{"compound": "C7H5Br2NO2", "space_group": "P-1", "system": "+2% uniaxial strain along [010], other dimensions held", "method": "r2SCAN+D3(BJ)", "m_h* (harmonic average over directions) [mₑ]": 2.820, "energy relative to the unstrained structure [meV per atom]": 0.405, "σ (uniaxial, tension positive) [GPa]": 0.519}
{"compound": "Na2InAlSe4", "space_group": "No. 82", "method": "DFT (r2SCAN)", "m_h* (harmonic average over directions) [mₑ]": 0.635, "G_Hill [GPa]": 9.29, "E_VRH [GPa]": 25.18, "elastic constant C11 [GPa]": 58.90, "elastic constant C12 [GPa]": 24.61}
{"compound": "Bi3SbS3", "space_group": "No. 11", "system": "-2% biaxial strain parallel to (100)", "method": "DFT (r2SCAN)", "m_h* (harmonic average over directions) [mₑ]": 0.242, "energy relative to the unstrained structure [meV per atom]": 6.020, "mean in-plane stress σ_∥ (positive = tensile) [GPa]": -1.552}
{"compound": "Ba3CaW2O6F8", "space_group": "No. 1", "method": "DFT-LDA", "remark": "doubtful", "m_h* (harmonic average over directions) [mₑ]": 3.594}
{"compound": "alpha-NiMoO4", "space_group": "C2/m", "system": "+2.4% biaxial strain in the (100) plane, other dimensions held", "method": "r2SCAN+rVV10", "remark": "doubtful", "m_h* (harmonic average over directions) [mₑ]": 4.232}
{"compound": "NaBiTi2O6", "space_group": "No. 99", "method": "mBJ", "m_h* (harmonic average over directions) [mₑ]": 0.644}
{"compound": "cubic SrSnO3", "space_group": "Pm-3m", "method": "DFT (r2SCAN)", "remark": "doubtful", "m_h* (harmonic average over directions) [mₑ]": 1.029}
{"compound": "C2H6N10O2", "space_group": "P-1", "system": "at 3 GPa", "method": "r2SCAN+D3(BJ)", "remark": "doubtful: two programs disagree under rVV10", "m_h* (harmonic average over directions) [mₑ]": 3.035}
{"compound": "beta-KrF2", "method": "mTASK", "m_h* (harmonic average over directions) [mₑ]": 2.692}
{"compound": "C22H12S4", "space_group": "No. 2", "method": "r2SCAN+D3(BJ)", "remark": "doubtful", "m_h* (harmonic average over directions) [mₑ]": 3.885}
{"compound": "PSF3", "space_group": "No. 31", "system": "6 GPa", "method": "r2SCAN+D3(BJ)", "m_h* (harmonic average over directions) [mₑ]": 1.410}
{"compound": "Cd5Zn3Se6Te2", "space_group": "No. 160", "method": "r2SCAN+D3(BJ)", "remark": "doubtful: the gap is so narrow that the bands may be inverted", "m_h* (harmonic average over directions) [mₑ]": 0.253}
{"compound": "C4H5BrIN3", "space_group": "No. 2", "method": "HSE06+D3", "remark": "doubtful", "m_h* (harmonic average over directions) [mₑ]": 6.686}
{"compound": "CH6BF4N3", "space_group": "R3m", "method": "r2SCAN+D3(BJ)", "remark": "doubtful", "m_h* (harmonic average over directions) [mₑ]": 3.794}
{"compound": "C6H6N4O2", "space_group": "No. 2", "system": "ε_biax = +2% in the (100) plane, all other strains zero", "method": "HISS", "remark": "doubtful", "m_h* (harmonic average over directions) [mₑ]": 5.302}
{"compound": "C2N2", "space_group": "Pbca", "method": "DFT-LDA", "remark": "doubtful: the cell may not be fully relaxed", "m_h* (harmonic average over directions) [mₑ]": 3.572}